Computed values

formula  space group  functional  remark  ΔHf [eV atom⁻¹]
Ca2PtH4  I4/mmm  PET-OMat-S (machine-learned potential)  -  -0.64
ZnCdMgO3  No. 8  r²SCAN  -  -1.87
MgHg4Se3Te2  R3m  GGA-PBEsol  -  -0.34
Pb3SnMo2  No. 42  HSE  -  0.30
CaSrAsCl  No. 160  GGA-PBEsol  -  -1.68
SrAg2Au  R3m  AM05  -  -0.29
CaHgAsCl  R-3m  LDA  -  -1.44
AlGa2PAs2  No. 8  PET-OMat-S (machine-learned potential)  -  -0.41
Cu5Ag  F-43m  GGA-PBEsol  -  0.13
CoTi3  No. 71  RPA@r²SCAN  -  -0.12
Sr2ZnPBi  No. 11  optB88-vdW  doubtful: it includes the strain energy of another functional's geometry  -0.94
V2WO8  Cm  r²SCAN  -  -2.39
Sn2Ge3C5Si2  No. 1  HSE  doubtful: it includes the strain energy of another functional's geometry  0.66
Cr5Ti  No. 12  LDA  doubtful: it includes the strain energy of another functional's geometry  0.01
RhAlMo2  No. 123  RPA@r²SCAN  -  -0.24
In7Zn2  P-31m  vdW-DF-C09  -  0.09
Cu2LaAsP  No. 107  SCAN  -  -0.79
ZnHg3STe3  No. 160  TPSS  doubtful: it includes the strain energy of another functional's geometry  -0.18
Bi3AuCu2Mg6  No. 71  HSE  -  -0.13
V2BiYO8  No. 119  LDA  -  -2.80
TiHfMg2N4  No. 10  GGA-PBEsol  -  -1.52
Fe3MnCo2  Cmmm  GGA-PBEsol  doubtful  -0.01
Al2GaB2P5  No. 160  LDA  doubtful: it includes the strain energy of another functional's geometry  -0.28
AlIn4AuTe8  No. 111  GGA-PBEsol  -  -0.26